r2SCAN+rVV10 run on tetragonal InAgS2, -2% biaxial strain in the (110) plane finished: theoretical E_gap = 0.8 eV; vs measured: unstrained InAgS2 (chalcopyrite, I-42d): band gap 1.87 eV (300 K)